We ran r2SCAN+D3(BJ) on the (100) surface of Al2GaN3 (C2/m) (18.5-Å-thick slab) and found that its surface energy is 1.65 J/m2.
We ran GGA-PBEsol on BiMgO3 (R-3) and found that its hole mass (harmonic mean over directions) is 1.663 m_e, its shear modulus (Hill average) is 66.12 GPa, its Young's modulus (Hill average) is 168.5 GPa, its elastic constant C11 is 223.1 GPa and its elastic constant C12 is 85.71 GPa.
We ran r²SCAN on the (100) surface of In2CuPSe2 (I-4m2) (4.1-Å-thick slab) and found that its mean distance to the nearest neighbour is 2.445 Å, its distance between the film's outermost nuclei is 4.547 Å and its shortest distance between two atoms is 2.390 Å.
We ran HSE on neutral Te(i) in Zn4Mg4S5Te3 (P3m1) (64-site supercell) and found that its computed widest gap near the Fermi level is 1.233 eV and its computed gap between filled and empty levels is 1.233 eV.